First-principles data

crystal & symmetry & case & method & remark & result \\
\hline
Cl3 Ti1 & C2/c & ultrathin sheet, 1L nanosheet & DFT (LDA) & - & density of states within about 0.2 eV of the Fermi energy 0.871 states/eV per atom; DOS spin polarization near E_F 99.88 %; max. atomic spin moment m_s 0.890 μ_B \\
La2Cu2O5 & Pbam & Y substituting for La, 1 in 8 & DFT-r2SCAN & - & lattice parameter a 5.482 Å; b lattice parameter 10.46 Å; unit-cell parameter c 3.855 Å; ⟨d_NN⟩ (dopant site, 10-fold coordination) 2.583 Å; volumetric strain based on volume per atom -0.579 % \\
Hf1 O8 Si1 Ti2(100) surface & Imm2 & thickness t = 9.6 Å & LAK & - & calculated minimum vertical band gap 1.768 eV \\
Br1 O1 Sc1 & Pmmn & ultrathin sheet, 1L nanosheet & DFT (LDA) & - & harmonic mean of the directional hole effective masses 1.105 mₑ \\
As2 Ga2 In1 Sb1(100) surface & Imm2 & thickness t = 8.4 Å & PBEsol+D3(BJ) & - & EA 3.9 eV \\
Ge5 Si1(010) surface & P2₁/m & H-terminated 8.0 Å slab & HISS & - & EA 3.0 eV \\
Au5 Ti3(110) surface & P4/mmm & thickness t = 12.0 Å & DFT-r2SCAN & - & workfunction 4.6 eV \\
B2 Cu1 O6 Sr2 & P2₁/c & neutral oxygen-site vacancy (site 1 of 3), 44-atom supercell, elemental reference states & DFT-HSE06 & doubtful: it includes the strain energy of another functional's geometry & defect formation enthalpy ΔH_f 4.5 eV \\
Ga1 O8 Pt3 & R3̄m & mercury atom occupying a gallium lattice site, 1/4 substitution & r2SCAN+rVV10 & - & energy of substitution 5.3 eV \\
In2SiS & P-4m2 & - & DFT-HSE06 & - & lattice parameter a 4.371 Å; unit-cell parameter c 5.695 Å; volumetric mass density 4.422 g/cm^3; mean nearest-neighbour distance 2.582 Å; Si–neighbour distance averaged over the 4 closest atoms 2.554 Å \\
Ge4 Pt2 Rh1(010) surface & C2/m & thickness t = 5.0 Å & DFT-r2SCAN & - & workfunction 4.7 eV \\
C3 Mo2 Nb1 W3 & P3m1 & vanadium atom occupying a niobium lattice site, 1/4 substitution & r2SCAN+rVV10 & - & density of states within about 0.4 eV of the Fermi energy 0.427 states/eV per atom \\
Ag1 Ba1 Mg1(100) surface & P4/nmm & thickness t = 9.4 Å & DFT-PBEsol & - & workfunction 2.9 eV \\
O7 V2 Y2(110) surface & C2/m & thickness t = 5.3 Å & DFT-r2SCAN & - & calculated bandgap energy 0.0 eV \\
Ni1 Si2 Sr1(112̄0) surface & R3m & thickness t = 5.8 Å & r2SCAN+rVV10 & - & workfunction 3.4 eV \\
C1 Fe2 La1 Si2 Y1 & Cm & - & DFT-r2SCAN & - & Y–neighbour distance averaged over the 2 closest atoms 2.575 Å; La–neighbour distance averaged over the 2 closest atoms 2.715 Å \\